Simulation summary

r2SCAN+rVV10 gives Cl substituting for Se (next to 1 Nb and 2 W) in NbWS2Se2 (space group Pmm2) (25% Cl) (remark: doubtful) a density of states within about 0.4 eV of the Fermi level of 0.242 states/eV per atom.

GGA-PBEsol gives C$_2$NTa$_6$ (space group P312, no. 149) a density of states within about 0.4 eV of the Fermi level of 0.337 states/eV per atom.